Computed values

[PBE] Fe7Co in C2/m, +3% uniaxial strain along [001], other dimensions held: density of states within about 0.2 eV of the Fermi energy = 0.740 states/eV per atom, spin polarization near E_F = 15.34 %, maximum atom-resolved spin moment = 2.509 μ_B, σ_uniaxial (tensile > 0) = 7.587 GPa
[PBEsol] Hf₂CuZnSi₄ in P4̄m2: density of states within about 0.2 eV of the Fermi energy = 0.146 states/eV per atom
[PBE+D3] CuSnO₂, 2D form (remark: doubtful): density of states within about 0.2 eV of the Fermi energy = 0.238 states/eV per atom
[r2SCAN+rVV10] Ti₃S₂Se₂Te₂ in C2/m: density of states within about 0.2 eV of the Fermi energy = 0.274 states/eV per atom
[PBE] ordered PtGe₀.₂₅Si₀.₇₅ in Pm, +1.2% axial strain in the [100] direction: density of states within about 0.2 eV of the Fermi energy = 0.238 states/eV per atom, E_strain = 1.143 meV atom⁻¹, σ_uniaxial (tensile > 0) = 1.801 GPa
[PBEsol] WNbO4 in Cmmm, on the lattice of WTiO4: density of states within about 0.2 eV of the Fermi energy = 0.507 states/eV per atom
[PBEsol] Ru₇Co in Im3̄m, at the lattice parameters of Fe₇Co: density of states within about 0.2 eV of the Fermi energy = 1.403 states/eV per atom, spin polarization near E_F = -1.79 %, maximum atom-resolved spin moment = 0.804 μ_B
[r2SCAN] Nb₂SiC in P4/mmm, biaxially strained by +2% in the (001) plane, cell otherwise fixed: density of states within about 0.2 eV of the Fermi energy = 0.526 states/eV per atom, mean Fermi speed = 5.832 10⁵ m/s
[LDA] Ge2Au2Te5 in P-3m1, on the lattice of Ge2V2Te5: density of states within about 0.2 eV of the Fermi energy = 0.458 states/eV per atom
[r2SCAN] NaCl-type LaTe: density of states within about 0.2 eV of the Fermi energy = 0.677 states/eV per atom, mean Fermi speed = 6.685 10⁵ m/s, G_VRH = 23.54 GPa, polycrystalline Young's modulus (Hill) = 62.32 GPa, elastic stiffness c11 = 146.5 GPa, elastic stiffness c12 = 15.10 GPa
[PBEsol] ordered Nb₀.₅Ta₀.₅Si in Pmm2: density of states within about 0.2 eV of the Fermi energy = 0.380 states/eV per atom
[PBEsol] PtCuAl₂ in P2/m: density of states within about 0.2 eV of the Fermi energy = 0.321 states/eV per atom, mean Fermi speed = 7.436 10⁵ m/s
[PBE] NbW₃CN₃ in Cm, -3% (001) biaxial strain: density of states within about 0.2 eV of the Fermi energy = 0.363 states/eV per atom, E_strain = 52.87 meV atom⁻¹, avg. in-plane stress (+ = tension) = -27.55 GPa
[LDA] Ti₂VMoN₂ in Imm2, +2% [010] uniaxial strain, lateral dimensions fixed: density of states within about 0.2 eV of the Fermi energy = 0.699 states/eV per atom, E_strain = 6.602 meV atom⁻¹, σ_uniaxial (tensile > 0) = 9.227 GPa
[r2SCAN+rVV10] TiTaC2 in P4/mmm: density of states within about 0.2 eV of the Fermi energy = 0.279 states/eV per atom, mean Fermi speed = 7.240 10⁵ m/s
[PBEsol] Mo4SSeTe6, sheet, +3% biaxial strain in its plane: density of states within about 0.2 eV of the Fermi energy = 0.301 states/eV per atom, E_strain = 19.65 meV atom⁻¹, mean normal membrane stress (tension positive) = 5.862 N/m
[PBE] Li₂BiNbS₆ in R3, at the lattice parameters of Li₂TaNbS₆: density of states within about 0.2 eV of the Fermi energy = 0.566 states/eV per atom
[PBEsol] alpha-Sn in Fd-3m (remark: doubtful): density of states within about 0.2 eV of the Fermi energy = 0.068 states/eV per atom
[vdW-DF-cx] HfW₂N₃ in P3̄m1: density of states within about 0.2 eV of the Fermi energy = 0.402 states/eV per atom
[PBEsol] TiTaSiGe in Pmmm, biaxially strained by +2% in the (001) plane, cell otherwise fixed: density of states within about 0.2 eV of the Fermi energy = 0.488 states/eV per atom, E_strain = 11.75 meV atom⁻¹, avg. in-plane stress (+ = tension) = 5.986 GPa
[optB88-vdW] SnBiBr in P3m1 (remark: doubtful): density of states within about 0.2 eV of the Fermi energy = 0.433 states/eV per atom
[PBEsol] RhAgCu in P3m1: density of states within about 0.2 eV of the Fermi energy = 0.879 states/eV per atom
[LDA] InAl₂As₃ in P3m1 (remark: doubtful): density of states within about 0.2 eV of the Fermi energy = 0.372 states/eV per atom
[PBEsol] Fe₂CoNi₂ in R3̄m, -0.75% (0001) biaxial strain: density of states within about 0.2 eV of the Fermi energy = 1.179 states/eV per atom, spin polarization near E_F = -46.11 %, maximum atom-resolved spin moment = 2.337 μ_B, E_strain = 2.052 meV atom⁻¹, avg. in-plane stress (+ = tension) = -3.356 GPa
[PBEsol] LaBiFe2O6 in R32: density of states within about 0.2 eV of the Fermi energy = 0.553 states/eV per atom, spin polarization near E_F = -64.88 %, maximum atom-resolved spin moment = 2.659 μ_B
[LDA (VWN)] GeSi₃C₃Sn in P3m1, under an applied pressure of 1.5 GPa: density of states within about 0.2 eV of the Fermi energy = 0.225 states/eV per atom
[PBE] ZnWO₃ in R3̄c, +0.5% axial strain in the [112̄0] direction: density of states within about 0.2 eV of the Fermi energy = 0.415 states/eV per atom
[r2SCAN] NaPt₃B in P6/mmm: density of states within about 0.2 eV of the Fermi energy = 0.283 states/eV per atom
[PBEsol] EuTiO3 in Pm-3m, +1.5% biaxial strain in the (001) plane (remark: doubtful): density of states within about 0.2 eV of the Fermi energy = 0.769 states/eV per atom, spin polarization near E_F = 74.02 %
[PBEsol] Si₅CGe₄ in R3m, biaxially strained by +3% in the (0001) plane, cell otherwise fixed: density of states within about 0.2 eV of the Fermi energy = 0.076 states/eV per atom, E_strain = 21.02 meV atom⁻¹, avg. in-plane stress (+ = tension) = 5.607 GPa
[WC] AgCu₂Al₃ in Fmm2: density of states within about 0.2 eV of the Fermi energy = 0.304 states/eV per atom
[WC] SiTi in I4̄m2, at the lattice parameters of SiGa: density of states within about 0.2 eV of the Fermi energy = 0.417 states/eV per atom, mean Fermi speed = 3.809 10⁵ m/s